Simulation summary

orthorhombic In5P4As [Imm2] (-1.5% uniaxial deformation along [010]) was studied in PBE+D4, where its strain energy per atom equals 1.611 meV atom⁻¹ and its uniaxial stress (tension positive) equals -1.273 GPa.

InGaZnO4 [R3m] (-0.5% uniaxial strain along [0001]) was studied in DFT (PBEsol), where its mean ε_trans equals 0.161 %.

CdZn2Te3 [Cm] (Cm order with 39% unlike pairs) was studied in DFT (PBEsol) (remark: doubtful: it includes the strain energy of another functional's geometry), where its E_rel (reference: Cm ordering, 44% unlike pairs) equals -2.470 meV atom⁻¹.

rhombohedral CoNi4Si10 [R-3m] was studied in SCAN (remark: doubtful: it includes the strain energy of another functional's geometry), where its ΔHf equals -0.39 eV/atom.

trigonal InScO3 [P3m1] (+2.4% biaxial strain parallel to (11-20)) was studied in DFT-LDA, where its conduction-band effective mass equals 0.33 m_0.

Within MACE-MPA-0 (machine-learned potential), tetragonal SrSnO3 [P4/mbm] is found to have a ΔHf of -2.37 eV/atom.

Within PET-OMAD-S+D3(BJ) (machine-learned potential), trigonal Mo2S3Se [P3m1] (-3% biaxial strain parallel to (0001)) is found to have a strain energy per atom of 28.86 meV atom⁻¹ and a half-trace of the in-plane stress tensor (compression negative) of -9.492 GPa.

CoNiAl2 [P21] (-3% uniaxial strain along [100]) was studied in AM05, where its electronic DOS in a window of about ±0.2 eV centered on the Fermi energy equals 0.741 states/eV per atom.